Experiment gives Pb0.5Sr0.5TiO3 (alloy) an optical gap of 3.55 eV (film). When PbSrTi$_2$O$_6$ (space group #99) (uniaxial [110] strain of +1.5%) is calculated with GLLB-SC (remark: doubtful: the k-points may have missed a band edge, or a crossing of bands), the computed bandgap is 3.75 eV.

When AgP$_2$ (space group #14) (sheared by +1.5% between the [001] and [010] axes) is calculated with optB88-vdW, the computed bandgap is 0.63 eV.

Measurements on unstrained TiO2 (brookite, Pbca) find a band gap of 3.0 eV. We ran GFN1-xTB (tight binding) on brookite TiO$_2$ (uniaxial [010] strain of +3%) and found that its computed bandgap is 2.02 eV.

When ordered W$_{0.5}$Mo$_{0.5}$Te$_2$ (space group #187) (uniaxial [1$\bar{1}$00] strain of -1.6%) is calculated with vdW-DF-cx, the computed bandgap is 0.67 eV.